First-principles data

Calculations on amorphous Zn0.55In0.16Sn0.15Si0.14O1.37 with r²SCAN+rVV10 (remark: a learned potential made the glass) yield an optical relative permittivity ε_opt of 3.82 and a relative permittivity εr (static) of 12.5.